Computed values

Within r2SCAN, C1 Cr2 in P-31m, #162 is found to have a Fermi-level density of states of 0.27 per eV per atom.
Within r2SCAN, B15 Li1 in Imma, #74 is found to have a Fermi-level density of states of 0.021 per eV per atom.
Pt2 Si1 Sr2 in C2/c, #15 was studied in r2SCAN, where its Fermi-level density of states equals 0.40 per eV per atom.
Ag1 Ca1 Se4 Sn2 in P2/m, #10 was studied in r2SCAN+rVV10, where its Fermi-level density of states equals 0.22 per eV per atom.
Pd3 Sn5 Y2 in Cmc21, #36 was studied in r2SCAN, where its Fermi-level density of states equals 0.42 per eV per atom.
Within r2SCAN, Cu1 Ir1 La4 in P21/m, #11 is found to have a Fermi-level density of states of 1.14 per eV per atom.
Sn1 Zr3 in Pm-3m, #221 was studied in r2SCAN, where its Fermi-level density of states equals 0.98 per eV per atom.
Within r2SCAN, Y2ScIrGa3Ge2 in Amm2 is found to have a Fermi-level density of states of 0.24 per eV per atom.
Within r2SCAN, Th2Ni17-type Y2Zn17 is found to have a Fermi-level density of states of 0.23 per eV per atom.
Within r2SCAN, ZrVMo14 in Cmmm is found to have a Fermi-level density of states of 0.52 per eV per atom.
Within r2SCAN, InGaS2 in I4/mcm is found to have a Fermi-level density of states of 0.026 per eV per atom.
Pd12 Ti1 V3 in P4/mmm, #123 was studied in r2SCAN, where its Fermi-level density of states equals 0.49 per eV per atom.
Within r2SCAN, S2 Sn1 Ta1 in P-6m2, #187 is found to have a Fermi-level density of states of 0.26 per eV per atom.
Within r2SCAN, Heusler Ni2HfAl is found to have a Fermi-level density of states of 0.67 per eV per atom.
Co2 Pt1 W1 in I-4m2, #119 was studied in r2SCAN, where its Fermi-level density of states equals 0.53 per eV per atom.
Within r2SCAN, Ba1 Pt1 Ti1 in P4/nmm, #129 is found to have a Fermi-level density of states of 1.24 per eV per atom.